Simulation summary

Calculations on a two-dimensional structure of ordered SnS0.5Se0.5 [#38] (2 layers) with HSE06@PBE (remark: doubtful) yield a calculated bandgap of 1.19 eV. Calculations on the (010) facet of HfPtSi2 [#26] (13.6 Å film) with PET-MAD-S 1.6 (machine-learned potential) yield an E_surf of 2.99 J m-2. With PBEsol, we obtain for LaIn2Ga4 [#35] an avg. distance from Ga to its 5 NNs of 2.772 Å. Calculations on ordered GeS0.2Te0.8 [#8] with LDA (remark: doubtful: it includes the strain energy of another functional's geometry) yield a formation energy of -0.11 eV/atom. Calculations on a sheet of InTe [R3m] (2 layers) with HSE06 (remark: doubtful) yield an electron affinity χ of 3.77 eV. With LDA, we obtain for the (10-10) facet of NaLi2H3 [#164] (5.3 Å film) a calculated smallest valence-to-conduction band gap at the same k-point of 3.077 eV. Calculations on the (001) facet of FeCoNi [#10] (18.4 Å film) with PBE yield a mean nearest-neighbour (NN) spacing of 2.480 Å, a film thickness t from the outermost nuclear positions of 16.33 Å and a min. internuclear distance of 2.460 Å. With r2SCAN, we obtain for In2Al5GaAs5N3 [#6] a mass density of 4.779 g/cm^3, a mean nearest-neighbour (NN) spacing of 2.130 Å, a lattice parameter along the a axis of 6.244 Å, a cell parameter along the b axis of 3.694 Å, a lattice parameter c of 12.82 Å and a conventional unit-cell parameter β of 90.10 degrees. Calculations on the (11-20) facet of BaCd2SbBi [#156] (9.9 Å film) with PBE yield a calculated smallest valence-to-conduction band gap at the same k-point of 0.414 eV. Calculations on a neutral oxygen monovacancy in cobalt blue (CoAl2O4) (56-atom cell) with PBE yield a total spin moment per cell of 0.003 μ_B and a maximum local spin moment of 2.528 μ_B. With HSE06@PBE, we obtain for ordered Mg0.5CdZn0.5SO [#38] a calculated bandgap of 2.23 eV. With MACE-MPA-0 (machine-learned potential), we obtain for the (100) facet of Co2HfSi2 [#139] (3.7 Å film) an E_surf of 2.35 J m-2. Calculations on the (110) facet of CoFe [#221] (7.9 Å film) with PBEsol yield a vacuum work function of 4.99 eV. Calculations on Sn5PbC2Ge4 [C2] with PBEsol yield a volume per atom of 24.3 Å³/atom. With PBE+D3(BJ), we obtain for a two-dimensional structure of indium monosulfide [#194] (2 layers) a cleavage energy of 0.30 J m-2. Calculations on O substituting for N in layered hexagonal AlN [P63/mmc] (1 in 24) with SevenNet-0+D3(BJ) (machine-learned potential) yield a ΔE_sub of -2.38 eV.